crystal	symmetry	system	theory	remark	work function φ [eV]
NbNi₃	-	(001) thin film, about 14 Å thick	PBEsol	-	4.31
YNiSiN	-	(100) thin film, about 7 Å thick (on the ordered crystal's own axes), with Fe for the outermost Ni	PBEsol	-	3.75
Y2CrMoCSi2	Cm	(010) surface, 3.7 Å film	r2SCAN	-	3.63
monoclinic Fe₂CoPdNi₂	C2/m, monoclinic	(100) facet, 15.1 Å film	r2SCAN	-	4.17
orthorhombic Ni₄ZnO₅	Immm, orthorhombic	(001) facet, 14.6 Å film	PBEsol	not the ground state; doubtful: the cells may be in different spin or electronic states, so their differences needn't come from the stated change	4.59
KCuFCl2	I4/mcm	(100) surface, 13.9 Å film	r2SCAN	-	6.57
Ni3Sn	P63/mmc	(0001) surface, 4.2 Å film	r2SCAN	-	4.70
tetragonal CuHfP₂	P4/nmm, tetragonal	(101) facet, 9.9 Å film	r2SCAN	-	5.04